Calculated properties

HSE06 hybrid DFT run on tetragonal NaLiHgSiSe4 in I-4, tetragonal finished: effective mass of electrons = 0.20 m₀
PBEsol+U run on MgZn2Sc2O6 in R3m finished: effective mass of electrons = 0.78 m₀
r2SCAN+D3(BJ)-ATM run on tetragonal Ba2Ag2SeTeF2 in P4mm, tetragonal finished: effective mass of electrons = 0.32 m₀
SOGGA run on cubic barium aluminum niobate (Ba2AlNbO6) in Fm-3m, cubic (remark: doubtful) finished: effective mass of electrons = 0.92 m₀
r2SCAN+D3(BJ) run on rhombohedral ordered Mg0.25Cd0.5Zn0.25Se in R3m, rhombohedral finished: effective mass of electrons = 0.13 m₀
MS1 run on Hf2ZrS2Se4 in P3m1 finished: effective mass of electrons = 0.59 m₀
DFT (PBEsol) run on Ca4PBiBr2 in P2/m (remark: doubtful) finished: effective mass of electrons = 0.31 m₀
r2SCAN meta-GGA run on monoclinic Na2TeBr4I2 in C2/m, monoclinic finished: effective mass of electrons = 0.78 m₀
PBEsol+D3(BJ) run on monoclinic RbAgZnS2 in C2/c, monoclinic finished: effective mass of electrons = 0.20 m₀
HSE06 hybrid DFT run on orthorhombic ordered Rb0.5Li0.5F in Cmcm, orthorhombic finished: effective mass of electrons = 0.55 m₀
r2SCAN+D3(BJ) run on orthorhombic Zn2AlNO2 in Cmc2_1, orthorhombic finished: effective mass of electrons = 0.27 m₀
HISS run on tetragonal CuAuZnGeS4 in I-4, tetragonal finished: effective mass of electrons = 0.20 m₀